DFT results

We ran transition-state theory on HSE06-D3(BJ)//r²SCAN+rVV10 on (cyclopentadienyl)trimethoxohafnium adsorbed on wurtzite CoO(0001) with 5.7 bridging OH per nm² (a model of cobalt's native oxide) (1.40 nm² cell, gas at 10 Pa) (remark: not checked against measurements; includes a rearrangement of the surface) and found that its log10 θeq of the intact molecule at 250 °C, neglecting reactions is -0.9.
When SiH4 adsorbed on amorphous Al2O3 film surface with an areal OH density of 7.2/nm² (1.11 nm² surface unit cell, gas-phase pressure of 10 Pa) is calculated with transition-state theory on ωB97M-V//r²SCAN+rVV10 (remark: not checked against measurements; includes a surface proton's move; one patch of a glass that a learned potential made; the slab has a lower form), the log10 θeq of the intact molecule at 250 °C, neglecting reactions is -6.4.
We ran transition-state theory on rev-vdW-DF2//r²SCAN+rVV10 on Si2Cl6 adsorbed on a-Si3N4 surface bearing 4.3 NH2 groups and 4.3 NH groups per nm² (1.16 nm² surface unit cell, gas-phase pressure of 10 Pa) (remark: not checked against measurements; includes a surface proton's move; one patch of a glass that a learned potential made; the slab has a lower form) and found that its log10 θeq of the intact molecule at 250 °C, neglecting reactions is -5.1.
When MoCl5 adsorbed on a full inhibitor layer of ethanol (bound by EtOH + OH* → C2H5O* + H2O; 4.1 per nm²), less one molecule per cell, on amorphous TiO2 film surface with an areal OH density of 4.1/nm² (1.46 nm² surface unit cell, gas-phase pressure of 10 Pa) is calculated with transition-state theory on rev-vdW-DF2//r²SCAN+rVV10 (remark: not checked against measurements; one patch of a glass that a learned potential made; with estimated vibrations), the log10 θeq of the intact molecule at 400 °C, neglecting reactions is -5.4.
When tricarbonyl(2,3-dimethylbutadiene)ruthenium adsorbed on a full inhibitor layer of butanethiol (bound by BuSH → C4H9S* + ½ H2; 5.6 per nm²), less one molecule per cell, on clean (100)-oriented TiN surface (1.78 nm² surface unit cell, gas-phase pressure of 10 Pa) is calculated with transition-state theory on rev-vdW-DF2//r²SCAN+rVV10 (remark: not checked against measurements; its electronic state is in doubt; the reference layer relaxed to a lower form; with estimated vibrations), the log10 θeq of the intact molecule at 250 °C, neglecting reactions is -11.6.
When butylphosphonic acid adsorbed on H-terminated Si(100)-(2×1), one H per surface dimer atom (1.18 nm² surface unit cell, gas-phase pressure of 10 Pa) is calculated with transition-state theory on ωB97M-V//r²SCAN+rVV10 (remark: not checked against measurements), the log10 θeq of the intact molecule at 250 °C, neglecting reactions is -7.5.
We ran transition-state theory on r²SCAN+rVV10 on MoO2Cl2 adsorbed on bare cubic TaN(100), distorted (1.54 nm² surface unit cell, gas-phase pressure of 10 Pa) (remark: not checked against measurements; the ideal slab's distortion is peculiar to this cell) and found that its log10 θeq of the intact molecule at 250 °C, neglecting reactions is 0.0.
When tetrakis(dimethylamido)hafnium adsorbed on a full inhibitor layer of aniline (bound by aniline → C6H6N* + ½ H2; 2.0 per nm²), less one molecule per cell, on pristine W(110) (1.48 nm² surface unit cell, gas-phase pressure of 10 Pa) is calculated with transition-state theory on optB88-vdW//r²SCAN+rVV10 (remark: not checked against measurements; with estimated vibrations), the log10 θeq of the intact molecule at 250 °C, neglecting reactions is 0.0.
We ran transition-state theory on rev-vdW-DF2//r²SCAN+rVV10 on trimethylaluminium adsorbed on a full inhibitor layer of acetic acid (bound by AcOH + OH* → C2H3O2* + H2O; 3.4 per nm²) on amorphous SiO2 film surface with an areal OH density of 4.1/nm² (1.45 nm² surface unit cell, gas-phase pressure of 10 Pa) (remark: not checked against measurements; one patch of a glass that a learned potential made; the slab has a lower form; with estimated vibrations) and found that its log10 θeq of the intact molecule at 250 °C, neglecting reactions is -4.5.
When HfCl4 adsorbed on a full inhibitor layer of aniline (bound by aniline → C6H6N* + ½ H2; 3.9 per nm²), less one molecule per cell, on pristine Cu(100) (1.01 nm² surface unit cell, gas-phase pressure of 10 Pa) is calculated with transition-state theory on r²SCAN+rVV10 (remark: not checked against measurements; the inhibitors move aside, over an unknown barrier; with estimated vibrations), the log10 θeq of the intact molecule at 250 °C, neglecting reactions is 0.0.
When tricarbonyl(trimethylenemethane)ruthenium adsorbed on a full inhibitor layer of bis(dimethylamino)dimethylsilane (bound by SiMe2(NMe2)2 + H* → SiC4H12N* + C2H7N; 1.7 per nm²), less one molecule per cell, on amorphous HfO2 film surface with an areal OH density of 6.7/nm² (1.19 nm² surface unit cell, gas-phase pressure of 10 Pa) is calculated with transition-state theory on r²SCAN+rVV10 (remark: not checked against measurements; one patch of a glass that a learned potential made; with estimated vibrations), the log10 θeq of the intact molecule at 250 °C, neglecting reactions is -4.2.
When tetrakis(dimethylamido)hafnium adsorbed on a full inhibitor layer of butanethiol (bound by BuSH + OH* → C4H9S* + H2O; 3.1 per nm²), less one molecule per cell, on amorphous Ta2O5 film surface with an areal OH density of 4.7/nm² (1.27 nm² surface unit cell, gas-phase pressure of 10 Pa) is calculated with transition-state theory on optB88-vdW//r²SCAN+rVV10 (remark: not checked against measurements; one patch of a glass that a learned potential made; the slab has a lower form; with estimated vibrations), the log10 θeq of the intact molecule at 250 °C, neglecting reactions is -5.1.
When MoCl5 adsorbed on a full inhibitor layer of HCOOH (bound by HCOOH → CHO2* + ½ H2; 7.2 per nm²) on bare Mo(110) (1.54 nm² cell, gas at 10 Pa) is calculated with transition-state theory on r²SCAN+rVV10 (remark: not checked against measurements; each molecule is taken to wait as the bound ion; the adsorbed precursor is ionized, so this holds only at about one per cell; with estimated vibrations), the log10 θeq of the intact molecule at 400 °C, neglecting reactions is -0.6.
We ran transition-state theory on r²SCAN+rVV10 on MoCl5 adsorbed on a full inhibitor layer of aniline (bound by aniline → C6H6N* + H*; 4.5 per nm²), less one molecule per cell, on bare C54-TiSi2(001) (1.57 nm² cell, gas at 10 Pa) (remark: not checked against measurements; the slab has a lower form; with estimated vibrations) and found that its log10 θeq of the intact molecule at 400 °C, neglecting reactions is 0.0.
We ran transition-state theory on ωB97M-V//r²SCAN+rVV10 on MoO2Cl2 adsorbed on a full inhibitor layer of ethanol (bound by EtOH + OH* → C2H5O* + H2O; 4.5 per nm²) on hydroxylated m-ZrO2(-111) with 4.5 bridging OH/nm² (1.33 nm² surface unit cell, gas-phase pressure of 10 Pa) (remark: not checked against measurements; with estimated vibrations) and found that its log10 θeq of the intact molecule at 400 °C, neglecting reactions is 0.0.
When B2H6 adsorbed on (2×1)-reconstructed Si0.5Ge0.5(100) with each dimer atom capped by one Cl (1.22 nm² surface unit cell, gas-phase pressure of 10 Pa) is calculated with transition-state theory on optB88-vdW//r²SCAN+rVV10 (remark: not checked against measurements; one random arrangement of the alloy), the log10 θeq of the intact molecule at 250 °C, neglecting reactions is -8.0.
We ran transition-state theory on optB88-vdW//r²SCAN+rVV10 on HfCl4 adsorbed on a full inhibitor layer of aniline (bound by aniline → aniline*; 1.8 per nm²) on pristine Pt(111) (1.67 nm² surface unit cell, gas-phase pressure of 10 Pa) (remark: not checked against measurements; it binds more strongly between the inhibitors; rates may be too high at low temperature; with estimated vibrations) and found that its log10 θeq of the intact molecule at 250 °C, neglecting reactions is -0.7.
We ran transition-state theory on ωB97M-V//r²SCAN+rVV10 on (dimethylamino)trimethylsilane adsorbed on H-terminated Ge(100)-(2×1), one H per surface dimer atom (1.28 nm² surface unit cell, gas-phase pressure of 10 Pa) (remark: not checked against measurements) and found that its log10 θeq of the intact molecule at 250 °C, neglecting reactions is -8.5.
We ran transition-state theory on optB88-vdW//r²SCAN+rVV10 on aniline adsorbed on bare Ru(10-10) (0.92 nm² cell, gas at 10 Pa) (remark: not checked against measurements; its electronic state is in doubt; r2SCAN+rVV10's magnetism here may be an artefact) and found that its log10 θeq of the intact molecule at 250 °C, neglecting reactions is 0.0.
We ran transition-state theory on optB88-vdW//r²SCAN+rVV10 on tricarbonyl(1,3-cyclohexadiene)ruthenium adsorbed on AlN(0001), with NH2 on three in four of the top Al atoms and NH3 on the rest (1.00 nm² cell, gas at 10 Pa) (remark: not checked against measurements; the polar slab has an unscreened field) and found that its log10 θeq of the intact molecule at 250 °C, neglecting reactions is -7.7.
We ran transition-state theory on rev-vdW-DF2//r²SCAN+rVV10 on H2O adsorbed on a full inhibitor layer of (dimethylamino)trimethylsilane (bound by SiMe3(NMe2) + H* → SiC3H9* + C2H7N; 2.7 per nm²) on Mo native oxide, modeled as a-MoO3 with 4.1 OH/nm² (1.46 nm² surface unit cell, gas-phase pressure of 10 Pa) (remark: r2SCAN+rVV10 missed its lab check on layers' densities and losses; one patch of a glass that a learned potential made) and found that its log10 θeq of the intact molecule at 250 °C, neglecting reactions is -8.8.
When bis(ethylcyclopentadienyl)ruthenium adsorbed on a full inhibitor layer of bis(dimethylamino)dimethylsilane (bound by SiMe2(NMe2)2 → SiC6H17N2* + ½ H2; 0.7 per nm²) on pristine Co(0001) (1.47 nm² surface unit cell, gas-phase pressure of 10 Pa) is calculated with transition-state theory on rev-vdW-DF2//r²SCAN+rVV10 (remark: not checked against measurements; the inhibitors move aside, over an unknown barrier; with estimated vibrations), the log10 θeq of the intact molecule at 250 °C, neglecting reactions is -8.0.